First-principles data

crystal; space group; system; functional; remark; result; measured
Au(111) deposited on HfO2(001) (baddeleyite type); -; -; r2SCAN+rVV10; this method failed a lab check: a work of adhesion's change between two substrates; "work of separation 0.83 J/m²; work of adhesion (at most twice the metal's surface energy) 0.83 J/m²; contact angle 109 degrees"; -
bilayer with InSe on top of Mo0.25W0.75Te2; -; -; HSE06 with r2SCAN's spin-orbit shift; -; "theoretical lower sheet's gap 1.223 eV; theoretical upper sheet's gap 2.388 eV"; -
AgMg(110) deposited on rutile-structured SnO2(110); -; -; r2SCAN+rVV10 with HSE06 band edges; -; electron barrier -0.70 eV; -
amorphous HfO2 with a Pb3Zr overlayer; -; -; r2SCAN with HSE06 band edges; "a learned potential made the glass; doubtful"; hole barrier 4.026 eV; -
graphite–1L PtTe2 interface; -; -; r2SCAN+rVV10 with HSE06 band edges; this method failed a lab check: a barrier's change between two contacts, against spectra; "electron barrier 0.528 eV; hole barrier 0.123 eV"; -
I-42m V3S(100) on F-43m InAs(110); -; -; r2SCAN+rVV10; -; "shortest distance across 2.44 Å; interface dipole -0.85 eV"; -
Al3Sc(111) deposited on K-terminated cubic perovskite-structured KMgF3(001); -; -; r2SCAN+rVV10; "the interface didn't stay intact; this method failed a lab check: a work of adhesion's change between two substrates"; "work of separation 0.37 J/m²; work of adhesion (at most twice the metal's surface energy) 0.37 J/m²; contact angle 139 degrees"; -
Nb2CS2–1L PdSe2 interface; -; -; r2SCAN+rVV10 with HSE06 band edges; this method failed a lab check: a barrier's change between two contacts, against spectra; "electron barrier 1.734 eV; hole barrier 0.511 eV"; -
BiInO3(100) [Pna2_1]/Ge(110) [Fd-3m] interface; -; -; r2SCAN+rVV10 with HSE06 band edges; -; valence offset (film less substrate) -2.45 eV; -
Cmc21 SrBi2Ta2O9(100) on Fd-3m Co3O4(100); -; -; r2SCAN+rVV10; -; "work of separation 1.94 J/m²; shortest distance across 1.88 Å; interface dipole 0.64 eV"; -
ZnRh2O4(100) [Fd-3m]/Si(100) [Fd-3m] interface; -; -; r2SCAN+rVV10 with HSE06 band edges; -; "valence offset (film less substrate) -1.47 eV; conduction offset (film less substrate) 0.35 eV"; -
MoO3(100) [Pnma] on a RuGa2(001) [Fddd] substrate; -; -; r2SCAN+rVV10; -; "work of separation 0.95 J/m²; shortest distance across 2.00 Å; interface dipole 1.72 eV"; -
amorphous Zr0.7Tm0.3O1.85/4H-SiC gate stack; -; -; dielectric-dependent PBE0; "a learned potential made the glass; 4f levels left out"; theoretical insulator gap 5.722 eV; -
amorphous Hf0.8Nb0.2O2.1/4H-SiC gate stack; -; -; r2SCAN with hybrid band edges; a learned potential made the glass; hole barrier 2.27 eV; -
W(110) deposited on X2 oxyorthosilicate-structured Y2SiO5(001); -; -; r2SCAN+rVV10; this method failed a lab check: a work of adhesion's change between two substrates; "work of separation 1.46 J/m²; work of adhesion (at most twice the metal's surface energy) 1.46 J/m²; contact angle 129 degrees"; -
interfacial aluminum impurity on silicon lattice sites, PtSi(001) on Si(001); -; sheet concentration of 0.84×10¹⁴ atoms/cm²; HSE06; "an idealized interface; the same calculation in r2SCAN failed its lab check"; "electron barrier 0.85 eV; hole barrier 0.30 eV"; -
CuGaTe2; I-42d; -; HSE06; -; theoretical band gap with spin-orbit coupling 1.21 eV; band gap 1.23 eV (chalcopyrite)
Ca4P2O(001) [I4/mmm]/Lu2O3(100) [Ia-3] interface; -; -; r2SCAN+rVV10 with HSE06 band edges; -; "valence offset (film less substrate) 3.42 eV; conduction offset (film less substrate) -0.26 eV"; -
FeNi(001) [P4/mmm] on a SrWO4(001) [I4_1/a] substrate; -; -; r2SCAN+rVV10; this method failed a lab check: work of separation; work of separation 0.89 J/m²; -
CaAg(010) [Cmcm] on a BeO(0001)A [P6_3mc] substrate; -; -; r2SCAN+rVV10; this method failed a lab check: work of separation; work of separation 1.14 J/m²; -
In0.3125Ga0.6875As0.4375Sb0.5625/GaSb heterojunction, strained to InAs (001); -; -; HSE06 + SOC; -; "electron barrier from the first layer into the second 0.470 eV; hole barrier from the first layer into the second -0.162 eV; theoretical first layer's gap 0.302 eV; theoretical second layer's gap 0.610 eV"; -
InP(110) [F-43m] on a Cu2HgSiTe4(001) [I-42m] substrate; -; -; r2SCAN+rVV10; -; "work of separation 0.55 J/m²; shortest distance across 2.20 Å; interface dipole 0.04 eV"; -
amorphous Y0.7Ge0.3O1.65/GaN gate stack; -; -; r2SCAN with hybrid band edges; a learned potential made the glass; hole barrier 1.339 eV; -
BN(0001) [P6_3/mmc] on an InGaAs2(100) [P-4m2] [zincblende (110)] substrate; -; -; r2SCAN+rVV10; -; "work of separation 0.27 J/m²; shortest distance across 3.38 Å; interface dipole -0.31 eV"; -